First-principles data

Compound; Symmetry; Theory; Remark; Electronic density of states near the Fermi level (within about 0.2 eV) [states/eV per atom]
Ga₃W₂; P1̄; DFT-PBEsol; doubtful: it relaxed to a cell whose proportions differ from the given one's by over 8%; 0.492